Calculated properties

Al2GaP2Sb (I-4m2)
functional: PET-OMat-S (machine-learned potential)
elastic constant C44: 45.64 GPa
Poisson's ratio (Hill average): 0.263
Vickers hardness (empirical estimate): 5.597 GPa
longitudinal speed of sound in a polycrystal: 5.666 km/s
transverse speed of sound in a polycrystal: 3.216 km/s
elastic Debye temperature: 370.4 K

PbSe (P63/mmc)
functional: DFT-r2SCAN
elastic constant C44: 36.79 GPa
Poisson's ratio (Hill average): 0.287
longitudinal speed of sound in a polycrystal: 3.239 km/s
transverse speed of sound in a polycrystal: 1.772 km/s
elastic Debye temperature: 189.5 K
observed: PbSe (Fm-3m): Poisson's ratio = 0.27 (polycrystal, PECS sintered); PbSe (NaCl type, Fm-3m): longitudinal speed of sound = 3220 m/s, transverse speed of sound = 1760 m/s, or 1.76 km/s; PbSe (cubic, Fm-3m): Debye temperature = 138 K (single crystal)

Ba2NiF6 (P-3m1)
functional: PET-OMat-S (machine-learned potential)
elastic constant C44: 29.55 GPa
Poisson's ratio (Hill average): 0.307
longitudinal speed of sound in a polycrystal: 4.485 km/s
transverse speed of sound in a polycrystal: 2.366 km/s
elastic Debye temperature: 319.4 K

Mn3Cr2Fe3Co3Si5 (R3m)
functional: MACE-MPA-0 (machine-learned potential)
elastic constant C44: 86.51 GPa
highest zone-centre vibration of the computed cell: 381.5 cm⁻¹
energy of mixing from Mn3Cr5Fe3Si5 and Mn3Fe3Co5Si5 in the R3m structure: 0.494 meV/atom
Poisson's ratio (Hill average): 0.255
longitudinal speed of sound in a polycrystal: 6.623 km/s
transverse speed of sound in a polycrystal: 3.797 km/s

Co2ZrAs2 (P4/nmm)
functional: MACE-MPA-0 (machine-learned potential)
elastic constant C44: 45.73 GPa
Poisson's ratio (Hill average): 0.389
longitudinal speed of sound in a polycrystal: 5.350 km/s
transverse speed of sound in a polycrystal: 2.280 km/s
elastic Debye temperature: 313.2 K

InZnAsSe (R3m)
functional: PET-MAD-S 1.6+D3(BJ) (machine-learned potential)
elastic constant C44: 22.64 GPa
Poisson's ratio (Hill average): 0.309
longitudinal speed of sound in a polycrystal: 4.086 km/s
transverse speed of sound in a polycrystal: 2.148 km/s
elastic Debye temperature: 243.4 K

CsNa2Li3Bi2 (P3m1)
functional: PET-MAD-S 1.6+D3(BJ) (machine-learned potential)
elastic constant C44: 3.54 GPa
highest zone-centre vibration of the computed cell: 392.4 cm⁻¹
energy of mixing from CsNa5Bi2 and CsLi5Bi2 in the P3m1 structure: 32.43 meV/atom
Poisson's ratio (Hill average): 0.264

Ti2Cr2AlC3 (P63/mmc)
functional: SevenNet-l3i5 (machine-learned potential)
elastic constant C44: 71.87 GPa
Poisson's ratio (Hill average): 0.295

Pt2HfO6 (P-31m)
functional: SevenNet-0 (machine-learned potential)
elastic constant C44: 92.47 GPa
Poisson's ratio (Hill average): 0.356
longitudinal speed of sound in a polycrystal: 5.157 km/s
transverse speed of sound in a polycrystal: 2.438 km/s
elastic Debye temperature: 360.3 K

Sn3In5Au4 (R3m)
functional: SevenNet-0 (machine-learned potential)
elastic constant C44: 7.48 GPa
Poisson's ratio (Hill average): 0.436

Al4MgSr (P6/mmm)
functional: PET-OMat-S (machine-learned potential)
elastic constant C44: 16.20 GPa
Poisson's ratio (Hill average): 0.298
longitudinal speed of sound in a polycrystal: 5.078 km/s
transverse speed of sound in a polycrystal: 2.724 km/s
elastic Debye temperature: 319.6 K

Ga4Rh5Mo (P4/mmm)
functional: PET-OMAD-S (machine-learned potential)
elastic constant C44: 107.3 GPa
Poisson's ratio (Hill average): 0.322
longitudinal speed of sound in a polycrystal: 5.398 km/s
transverse speed of sound in a polycrystal: 2.767 km/s
elastic Debye temperature: 387.1 K